First-principles data

* trigonal YTlGeBr<sub>6</sub> (space group No. 149), neutral Tl self-interstitial, 27-atom cell: MGGAC computed widest gap near the Fermi level 3.144 eV
* monoclinic indium aluminum phosphide In<sub>2</sub>AlP<sub>3</sub> (space group No. 6), neutral antisite P on the Al sublattice (site 2 of 2), 24-atom cell, from the pure elements: MACE-MPA-0 (machine-learned potential) formation energy 2.40 eV
* (001)-oriented orthorhombic Au-Ag-Cu compound Au<sub>5</sub>Ag<sub>6</sub>Cu surface (space group No. 71), 12.0 Å film: rev-vdW-DF2 density of states within about 0.2 eV of the Fermi level 0.289 states/eV per atom
* chalcopyrite-type ZnSnSb<sub>2</sub>, Be substituting for Zn, 1 in 8: r2SCAN meta-GGA lattice constant a 6.290 Å, lattice constant c 12.59 Å, mean distance from the doped site to its 4 nearest neighbours 2.505 Å, change in volume per atom -1.368 %
* scheelite-type SrCrO<sub>4</sub>, vanadium substituting for Cr, 1 in 4: DFT (PBEsol) net spin moment of the cell 1 μB, largest spin moment on one atom 0.176 μB
* monoclinic tantalum niobium molybdenum arsenide TaNb<sub>2</sub>MoAs<sub>8</sub> (space group No. 6): revTPSS (remark: doubtful: it includes the strain energy of another functional's geometry) formation energy -0.51 eV per atom
* trigonal palladium telluride PdTe<sub>2</sub> (space group No. 164), N substituting for Te, 1 in 18: SOGGA (remark: doubtful: it includes the strain energy of another functional's geometry) substitution energy 3.94 eV
* (010)-oriented monoclinic Sc<sub>4</sub>SbBi<sub>3</sub> surface (space group No. 13), 8.3 Å film: TASK density of states within about 0.2 eV of the Fermi level 0.129 states/eV per atom
* (100)-oriented tetragonal Ag-Al compound Ag<sub>8</sub>Al surface (space group No. 139), 17.1 Å film: r2SCAN+D4 (remark: doubtful: it includes the strain energy of another functional's geometry) surface energy 1.28 J/m²
* (110)-oriented monoclinic thallium indium iodide Tl<sub>3</sub>In<sub>2</sub>I<sub>5</sub> surface (space group No. 12), 9.2 Å film: HSE06 hybrid DFT electron affinity 2.75 eV
* Ti2Pt9Pd (space group P4/mmm), Ag substituting for Pt (site 2 of 4), 1 in 18: SCAN+rVV10 (remark: doubtful: it includes the strain energy of another functional's geometry) substitution energy 1.16 eV
* Rb2CdSnCl6 (space group R-3): r2SCAN meta-GGA volume 30.4 Å³ per atom
* (001)-oriented orthorhombic Ag-Cu compound Ag<sub>4</sub>Cu surface (space group No. 63), 8.0 Å film: SOGGA (remark: doubtful: it includes the strain energy of another functional's geometry) surface energy 1.25 J/m²
* trigonal Zr<sub>3</sub>S<sub>3</sub>Se<sub>2</sub>Te (space group No. 156), P substituting for Se (site 2 of 2), 25% P: TM density of states within about 0.4 eV of the Fermi level 0.236 states/eV per atom
* Cs2LiSb (space group Cmcm): PET-OMat-S (machine-learned potential) volume 44.8 Å³ per atom
* tetragonal Y-Ti-Rh compound YTi<sub>2</sub>Rh<sub>2</sub> (space group No. 139), neutral antisite Ti on the Rh sublattice, 25-atom cell: HSE06 hybrid DFT density of states within about 0.4 eV of the Fermi level 0.731 states/eV per atom
* Cu2CdGeTe4 (space group I-42m), As substituting for Te, 1 in 16: PET-OMAD-S (machine-learned potential) substitution energy 0.45 eV
* tetragonal Mg-Pt-Sn compound MgPt<sub>5</sub>Sn (space group No. 123), neutral antisite Pt on the Mg sublattice, 28-atom cell: TM density of states within about 0.4 eV of the Fermi level 0.704 states/eV per atom
* trigonal indium gallium telluride InGaTe<sub>2</sub> (space group No. 164), 2D sheet, 2 layers: HISS computed band gap 1.83 eV
* hexagonal Ca-Sn compound Ca<sub>3</sub>Sn (space group No. 176), neutral Ca self-interstitial, 24-atom cell, Ca-rich: DFT (PBEsol) formation energy 3.13 eV
* Ti-Pt compound TiPt<sub>5</sub>, (100) thin film, about 10 Å thick, with Co for the outermost Pt: r2SCAN meta-GGA (remark: doubtful) net magnetic moment 0.61 μB per atom
* MgLa2Cu3Zn4 (space group P-4m2), neutral Cu vacancy (8-fold site), 30-atom cell, from the pure elements: r2SCAN+SOC (remark: doubtful: it includes the strain energy of another functional's geometry) formation energy 0.78 eV
* monoclinic calcium gallium germanide Ca<sub>3</sub>Ga<sub>2</sub>Ge<sub>4</sub> (space group No. 12), In substituting for Ge (next to 1 Ga and 2 Ge), 1 in 12: DFT (PBEsol) substitution energy 0.40 eV
* Rb2AgBiCl6 (space group I4/m), (100) surface, 7.3 Å film: r2SCAN+D3(BJ)-ATM electron affinity 3.49 eV
* elpasolite Rb<sub>2</sub>NaCuF<sub>6</sub>: DFT (PBEsol) bulk modulus 45 GPa
* (010)-oriented orthorhombic scandium platinum silicide ScPt<sub>2</sub>Si surface (space group No. 63), 14.6 Å film: r2SCAN meta-GGA surface energy 1.94 J/m²
* orthorhombic magnesium scandium gallium sulfide MgScGaS<sub>4</sub> (space group No. 74), O substituting for S (next to 1 Ga, 1 Mg and 2 Sc), 1 in 16: HSE06 hybrid DFT computed widest gap near the Fermi level 1.433 eV, computed gap between filled and empty levels 1.433 eV
* orthorhombic Co-Pt-Cu compound Co<sub>2</sub>PtCu<sub>5</sub> (space group No. 65), neutral antisite Pt on the Co sublattice (next to 2 Co, 8 Cu and 2 Pt), 32-atom cell: r2SCAN meta-GGA mean outward shift of the defect site's first shell of neighbours 0.044 Å, largest shift of a host atom 0.102 Å
* Cu2MoCl6, sheet: DFT-LDA largest spin moment on one atom 1.963 μB
* tetragonal Y-Sc-Ga compound YScGa (space group No. 129), neutral antisite Ga on the Y sublattice, 24-atom cell, from the pure elements: r2SCAN meta-GGA formation energy 1.27 eV
* HfZrGa2 (space group C2), neutral O interstitial, 32-atom cell, from the pure elements: MACE-MPA-0 (machine-learned potential) formation energy -3.90 eV
* rhombohedral Ti-Mo compound Ti<sub>3</sub>Mo<sub>2</sub> (space group No. 166): DFT (PBEsol) bulk modulus 164 GPa